Simulation summary

ZrTi3Co2Ni2Ge4 [Pm] by r2SCAN -> electronic DOS in a window of about ±0.4 eV centered on the Fermi energy 0.688 states/eV per atom, alloy formation enthalpy from the Pmc21 parent compounds Zr2CoNiGe2 and Ti2CoNiGe2 12.30 meV per atom
RuCuAl6 [P2/m], neutral antisite copper on the ruthenium sublattice (CuRu), 32-atom cell by N12 -> electronic DOS in a window of about ±0.4 eV centered on the Fermi energy 0.407 states/eV per atom